Q: What does PBEsol+DMFT give for ZrRuMnAl (F-43m) (+0.8% uniaxial strain along [001])?
A: The largest screened d-shell local moment in the paramagnetic phase is 2.250 μ_B and the max. d-shell μ_inst is 2.747 μ_B.

Task: estimate the OFR2 result for hexagonal YPdSi (P63/mmc).
Answer: volume per atom 19.3 Å3/atom